First-principles data

Calculations on the W_Ti defect in Heusler TiCo2Al (1 out of 8) with r2SCAN+rVV10 yield a DOS near E_F (about ±0.4 eV) of 0.329 states/eV per atom, a spin polarization around the Fermi energy of 90.96 %, a net spin magnetic moment per cell of 10 μB and a largest on-site spin moment of 0.943 μB.

With r2SCAN+rVV10, we obtain for tetragonal FeGa5 (I4/mcm) a DOS near E_F (about ±0.4 eV) of 0.390 states/eV per atom, a spin polarization around the Fermi energy of -36.18 % and a largest on-site spin moment of 1.794 μB.

With revTPSS, we obtain for Ca2ZrSnP4 (P2/m) (remark: doubtful: it includes the strain energy of another functional's geometry) an enthalpy of formation of -0.91 eV per atom.

With PBEsol, we obtain for Se substituting for B (site 1 of 4) in Fe5NiB6 (Amm2) (1 in 18) an a-axis lattice constant of 9.349 Å, a cell parameter along the b axis of 2.805 Å, a c-axis lattice parameter of 7.293 Å, an average distance from the dopant site to its 9 nearest neighbors of 2.226 Å and a per-atom volume change ΔV/V_0 of 3.527 %.

With PBEsol, we obtain for the neutral Ti_Sr defect in monoclinic Sr2ZrTiO6 (C2/m) (30-atom simulation cell) a calculated width of the largest electronic gap close to E_F of 2.853 eV and a calculated energy of the lowest unoccupied state relative to the highest occupied state of 0.000 eV.

Calculations on the (101) surface of Mg4AlSn (P4/mmm) (15.4 Å film) with HSE06 yield a calculated band gap of 0.00 eV.

With r2SCAN+D3(BJ), we obtain for a neutral Pb-on-Ca antisite in Ca2PbI6 (P-31m) (27-atom cell, from the pure elements) a formation enthalpy of 3.36 eV.

Calculations on the orthorhombic CrGe2 (001) surface (Pnma) (slab thickness = 8.2 Å) with r2SCAN (remark: doubtful) yield a surface energy of 1.42 J/m2.

With r2SCAN, we obtain for tetragonal Co2Cu2Ag3Al (P4mm) an enthalpy of formation of 0.14 eV per atom.

With optB88-vdW, we obtain for the trigonal RuIr (10-10) surface (P-3m1) (slab thickness = 7.0 Å) a vacuum work function of 5.49 eV.

With AM05, we obtain for the rhombohedral RhPt4 (10-11) surface (R-3m) (slab thickness = 9.5 Å) a vacuum work function of 5.44 eV.

With PBEsol, we obtain for C substituting for N (site 1 of 4) in ScAlN2 (C2/m) (1 in 16) a substitution energy E_sub of 4.23 eV.